HfTi2SSe5 (P3m1) was studied in rev-vdW-DF2, where its mean atomic volume equals 22 Å^3/atom.

ErNiGa5 (P4/mmm, No. 123) was studied in PBEsol, where its mean atomic volume equals 16 Å^3/atom.